First-principles data

We ran r²SCAN on Pb4Cd3SnSe8 (Pm) and found that its a-axis lattice constant is 8.445 angstrom, its unit cell dimension b is 4.211 angstrom and its lattice parameter c is 12.08 angstrom.
When cubic Ru3CoV4 (No. 229) is calculated with r2SCAN+rVV10 (remark: doubtful: the cells may be in different spin or electronic states, so their differences needn't come from the stated change), the mixing enthalpy with respect to Pm-3m VRu and Pm-3m VCo is -23.62 meV/atom.
We ran AM05 on Se substituting for Si in Mg2SiO4 (P-3m1) (1 in 6) and found that its calculated maximum bandgap in the neighbourhood of the Fermi energy is 3.304 eV and its calculated energy gap between occupied and unoccupied states is 3.304 eV. In the lab, undoped Mg2SiO4 (forsterite, Pnma) shows a band gap of 8.4 eV (single crystal).
When substitutional C on the Ge site (C_{Ge}) in trigonal Ti9HfGe6 (No. 149) (1 out of 12) is calculated with GGA-PBEsol, the ΔE_sub is 2.0 eV.
When orthorhombic Nb2CN (110) (No. 36) (8.2 Å thick layer) is calculated with HSE06, the calculated band gap is 0.0 eV.
We ran r²SCAN on tetragonal GaIn2PtZr4 (No. 139) and found that its atomic volume is 20 Å3/atom.
We ran GGA-PBEsol on monoclinic WTi2 (010) (No. 11) (4.5 Å thick layer) and found that its surface energy γ is 2.3 J m-2.
When tetragonal Pd4W (001) (No. 87) (9.6 Å thick layer) is calculated with GGA-PBEsol, the mean density of states in a window of roughly ±0.2 eV centred on EF is 0.884 states/eV per atom.
When substitutional Ga on the Ge site (Ga_{Ge}) in tetragonal Ag2MgGeS4 (No. 82) (1 out of 5) is calculated with r2SCAN+rVV10, the calculated maximum bandgap in the neighbourhood of the Fermi energy is 1.715 eV and the calculated energy gap between occupied and unoccupied states is 0.000 eV.
When tetragonal InCo2Nb2 (No. 127) is calculated with GGA-PBEsol (remark: without LO-TO splitting), the highest-frequency Γ mode without LO–TO splitting is 285 cm^-1.
When a neutral vacancy on the Te sublattice (V_{Te}) in a sheet of PdCr2Te6 (supercell of 36 atoms) is calculated with r2SCAN+rVV10 (remark: doubtful: the moment doesn't fit the electron count, so bands are partly filled on this k-mesh), the calculated energy gap between occupied and unoccupied states is 0.000 eV.
When monoclinic Sn3Ni4Pd4Ge (No. 8) is calculated with r²SCAN, the calculated band gap is 0.0 eV.
When SrNi2Si (Pmmn) is calculated with SG4, the mean density of states in a window of roughly ±0.2 eV centred on EF is 0.409 states/eV per atom.
We ran GGA-PBEsol on orthorhombic SnAu2SrSe4 (010) (No. 23) (19.7 Å thick layer) and found that its surface energy γ is 0.3 J m-2.
When substitutional Al on the Si site (Al_{Si}) in a sheet of InSiTe3 (1 out of 6) is calculated with HSE06, the work function is 5.6 eV.
We ran LDA on monoclinic WGeAs (110) (No. 12) (12.1 Å thick layer) (remark: doubtful: it includes the strain energy of another functional's geometry) and found that its surface energy γ is 1.8 J m-2.
When substitutional Ag on the Au site (Ag_{Au}) (14-fold site) in tetragonal Au3Ca4Sb (No. 139) (1 out of 12) is calculated with GGA-PBEsol, the mean density of states in a window of roughly ±0.4 eV centred on EF is 0.461 states/eV per atom.
We ran LDA on tetragonal AlIn4Mg5 (110) (No. 123) (4.5 Å thick layer) and found that its work function is 4.0 eV.
We ran GGA-PBEsol on monoclinic BiSnZnSb (No. 9) and found that its average distance from Bi to its 4 nearest neighbors is 2.807 angstrom.
We ran r²SCAN on a neutral vacancy on the Mo sublattice (V_{Mo}) in triclinic MoW2N3 (No. 1) (supercell of 36 atoms) and found that its mean density of states in a window of roughly ±0.4 eV centred on EF is 0.444 states/eV per atom.
We ran GGA-PBEsol on Cd substituting for Mg in Ca4MgAg5 (P4/mmm) (1 in 4) and found that its mean density of states in a window of roughly ±0.4 eV centred on EF is 0.545 states/eV per atom.
When a (100) film of Ga2Ni2Ca (t ≈ 8 Å, outermost Ca atoms replaced with Li) is calculated with HISS, the mean density of states in a window of roughly ±0.2 eV centred on EF is 0.375 states/eV per atom.
We ran HISS on the (100) surface of BaCaCdAs2 (Cmc21) (4.4 Å film) and found that its calculated band gap is 1.3 eV.
When neutral antisite Ge on the Sn sublattice (Ge_{Sn}) (site 4 of 5) in trigonal Sn5Ge2Si5 (No. 156) (supercell of 36 atoms) is calculated with HSE06, the mean density of states in a window of roughly ±0.4 eV centred on EF is 0.032 states/eV per atom.